Computed values

(In, Li) co-doped rutile TiO₂ (1 Ti-site In and 1 interstitial Li in 16 f.u.), lowest arrangement found, stress-free, space group P1, the ideal rutile cell's axes a ≤ b
functional: DFT (PBEsol)
remark: not checked against measurements; the rutile cell can't hold a distortion that may lower it; undoped rutile TiO2 comes out much too soft; includes local shifts around the defects
mean Ti polar displacement along the a axis: 0.014 angstrom
mean Ti polar displacement along the b axis: 0.031 angstrom
mean Ti polar displacement along the c axis: 0.022 angstrom
formal-charge ionic polarization: 6.9 μC cm⁻²